Calculated properties

| Compound | Symmetry | Case | Theory | Remark | Result |
|---|---|---|---|---|---|
| amorphous In-Ga-Zn-O (In:Ga:Zn = 2:1:2) | - | O atom (bonded to 2 In and 1 Ga; to 2 In and 2 Ga without the defect; 2.26 Å from the defect) at an O vacancy (charge +2; the missing O was bonded to 1 In, 1 Ga and 2 Zn; nearest metals Ga at 2.1 Å, Zn at 2.4 Å, In at 2.6 Å, Zn at 2.8 Å and In at 3.1 Å) | HSE06 on r2SCAN geometries | such values missed their lab check; a learned potential made the glass; includes a lasting rearrangement of the glass | NQCC C_Q for ¹⁷O 5.10 MHz |
| amorphous Zr2Al2O7 | - | one Ne atom, at one cell's bottleneck, in a ring of 3 Al, 2 Zr and 5 O atoms, centred 1.2 Å from the nearest atom of the undisturbed glass, closest contact Ne to O 2.11 Å | PBE0-D3(BJ) on r2SCAN+rVV10 geometries | not checked against measurements; a learned potential made the glass; bonds of the glass change; counted from a lower form of the glass | gas permeation barrier, taken as the maximum insertion energy along the easiest path through the glass with respect to the free gas 2.97 eV; activation energy for diffusion, from the most stable site to the top of the easiest path through the glass 2.55 eV |
| PdSi | Pnma | rearranged defect that replaces one Pd with C | DFT-PBEsol | not checked against measurements; a lower pair with a displaced host atom isn't counted | E$_{f}$ − E$_{f}$,min for C sites, Pd-rich limit bounded by zero native defect formation energy 0.00 eV; E$_{f}$ − E$_{f}$,min for C sites, Si-rich limit bounded by zero native defect formation energy 0.00 eV; relative formation energy of C (most stable site = 0) at chemical potentials midway between the two limits 0.00 eV |
| rutile GeO2 | P42/mnm | Ga on Ge's site next to Si on Ge's site, charge 0, spin 1/2, about Cs symmetry, nucleus: Ge with 6 O at 1.83 to 2.05 Å, 2.05 Å from the atom with the most spin | r2SCAN on HSE06 geometries | the isotropic part lacks core polarization | isotropic hyperfine coupling A$_{iso}$ of the ⁷³Ge nucleus 4.88 MHz; uniaxial part (A∥ − A$_{iso}$)/2 of the Ge-73 hyperfine tensor 0.17 MHz |
| amorphous In-Ga-Zn-O (In:Ga:Zn = 1:2:1) | - | O atom (bonded to 2 Ga and 1 Zn; 3.35 Å from the defect) at an O vacancy (charge +2; the missing O was bonded to 1 In, 2 Ga and 1 Zn; nearest metals In at 2.2 Å, Ga at 2.3 Å, Ga at 2.3 Å, Zn at 2.4 Å and Ga at 3.2 Å) | DFT-r2SCAN | not checked against measurements; a learned potential made the glass; includes a lasting rearrangement of the glass; without the cell's charged background, about 0.2 eV higher per unit of positive charge; with the core hole its sign may differ | O 1s XPS binding energy shift (initial-state approximation) referenced to the mean of all O sites in the defect-free film 0.08 eV; initial-state contribution to the O 1s binding energy shift, referenced to the same atom with no defect present -0.04 eV |
| Co | P6$_{3}$/mmc | suspended (0001)-oriented film, 0.79 nm in thickness,, 4 atomic planes, ordered array of 9.6 N adatoms per nm² on the upper surface | DFT-PBEsol | a lower magnetic state may have been missed | density of states at the Fermi energy per conductor atom 1.06 states/(eV atom) |
| HCOOH* → HCOO* + H* on Ru(10$\bar{1}$5) already carrying 8.9 × 10¹⁴ O adatoms/cm² | - | surface cell area 1.35 nm² | optB88-vdW//rev-vdW-DF2 | the same calculation in rev-vdW-DF2 missed its lab check on clean surfaces' barriers; the layer rearranges into a higher form than its reference, and a lower one may exist; the search may have missed a lower arrangement of the layer | intrinsic activation energy of the surface step, from the adsorbed reactant 0.93 eV; transition-state energy relative to the separately adsorbed products 1.10 eV; change in transition-state energy from the clean surface, with both energies relative to the gas 0.74 eV |
| B4 ZnO | - | substitutional Os impurity at the Zn site, charge +1, spin 3/2, about Cs symmetry, nucleus: O with 3 Zn at 1.95 to 2.07 Å and 1 Os at 1.96 Å, 1.96 Å from the atom with the most spin, mean of 2 alike | r2SCAN on HSE06 geometries | the ground state is unsure | spin-up minus spin-down electron count in the atom's Voronoi cell 0.199 electrons |
| reaction Ni(CH2CHCH2)(Cp)* → Ni(CH2CHCH)(Cp)* + H* on Ni/Si-terminated NiSi(111) precovered with 3.5 CH3 per nm² | - | surface cell area 1.16 nm² | r2SCAN+rVV10//rev-vdW-DF2 | the same calculation in rev-vdW-DF2 missed its lab check on clean surfaces' barriers; the layer rearranges into a higher form than its reference, and a lower one may exist; DFT didn't follow the whole path; it binds differently on the clean surface | change in transition-state energy from the clean surface, with both energies relative to the gas 0.60 eV |
| aq. ClO⁻ oxidation of Si(SiH$_{3}$)(OH)$_{2}$-SiH$_{3}$ (Si-Si bond, Si cluster model) | - | +3 explicit H2O, 1 M etchant, 1-step oxidation | DLPNO-CCSD(T)/CBS//B3LYP-D4 plus ωB97M-V/SMD solvation | this method missed its lab check | relative Gibbs energy of the pre-reactive complex (25 °C, separated reactants as zero) 15.6 kJ/mol; Gibbs energy of the transition state relative to the separated reactants (2 Si-O bonds form, Si-Si breaks and O-Cl breaks, 25 °C) 44.5 kJ/mol; ΔG of the product complex vs. separated reactants (25 °C) -516.0 kJ/mol |
| amorphous In-Zn oxide (In:Zn = 1:5) | - | Zn atom (neighbours O at 1.92, 1.95 and 2.00 Å; H at 1.63 Å; nearest metal Zn at 2.64 Å; 1.63 Å from the defect) at interstitial H (charge -1; as H on metal; nearest metals Zn at 1.6 Å, Zn at 1.7 Å, Zn at 2.9 Å, Zn at 3.2 Å and Zn at 3.2 Å) | DFT-r2SCAN | such values missed their lab check; a learned potential made the glass; usually not the lowest form at this charge; includes a lasting rearrangement of the glass | ⁶⁷Zn C_Q 12.9 MHz; quadrupolar asymmetry 0.78 |
| reaction of HF with GaCl$_{2}$(H$_{2}$O)–NHGa(OH)$_{2}$(H$_{2}$O) (model compound for GaN) that cleaves the Ga–N linkage in aqueous solution | - | 3 extra explicit H2O, [etchant] = 1 M, incoming ligand coordinates to the metal first | ωB97M-V/C-PCM//B3LYP-D4 | this method missed its lab check; the change with temperature is unreliable; the metal has fewer neighbors than in many solids, so may react far more easily than its film; the metal may hold too few waters; ωB97M-V's barriers on metals are below measured ones; forms with a further bridge, which can be much lower, were left out | log₁₀(k$_{TST}$/s⁻¹) per bond (80 °C, [etchant] = 1 M) 6.4 |